Si2CGe (space group Pmm2), neutral V(Si) center (site 5 of 6), vs. pure elements, 48 atoms/cell
functional: LDA
remark: doubtful: it includes the strain energy of another functional's geometry
formation energy: 0.0 eV

Be12Mo (space group I4/mmm), neutral Mo-on-Be antisite (12-fold site), 52-atom cell, Mo-rich
functional: r²SCAN+SOC
remark: doubtful: it includes the strain energy of another functional's geometry
formation energy: 3.6 eV

Cs3CdBr5 (space group I4/mcm), neutral Cs vacancy (10-fold site), 36-atom cell, from the pure elements
functional: r²SCAN+D4
formation energy: 5.4 eV

WTiSi3C5 (space group P3m1), neutral C vacancy (next to 1 Si and 3 Ti), 40-atom cell, from the pure elements
functional: PBEsol
formation energy: 1.3 eV

MgLa2YN (space group P4/mmm), neutral V(Mg) center, vs. pure elements, 30 atoms/cell
functional: TM
remark: doubtful: it includes the strain energy of another functional's geometry
formation energy: 2.1 eV

AlCl3 (space group R-3), neutral Li interstitial, 32-atom cell, Al-rich
functional: rVV10
remark: doubtful
formation energy: 0.5 eV

MoV4SSe9 (space group R3m), neutral Se vacancy (site 3 of 9), 45-atom cell, from the pure elements
functional: r²SCAN+D3(BJ)
remark: doubtful: it includes the strain energy of another functional's geometry
formation energy: 1.2 eV

SrMg2Au4Al (space group R-3m), neutral Al(i) center, vs. pure elements, 32 atoms/cell
functional: PET-OMat-S (machine-learned potential)
formation energy: 0.2 eV

LaIrCoSi2 (space group I-4m2), neutral Si(Co) center, vs. pure elements, 25 atoms/cell
functional: r²SCAN+rVV10
formation energy: 1.2 eV

Sc6Ru5Ge (space group Immm), neutral V(Sc) center (next to 2 Ge, 6 Ru and 6 Sc), vs. pure elements, 24 atoms/cell
functional: r2SCAN
formation energy: 2.9 eV

TiSbSe4, neutral V(Sb) center in a sheet, vs. pure elements, 36 atoms/cell
functional: PET-MAD-S 1.6 (machine-learned potential)
formation energy: 2.1 eV

Ti2CrCN2 (space group I4mm), neutral V(N) center (next to 1 Cr and 5 Ti), vs. pure elements, 30 atoms/cell
functional: PBEsol
remark: not the ground state
formation energy: 2.4 eV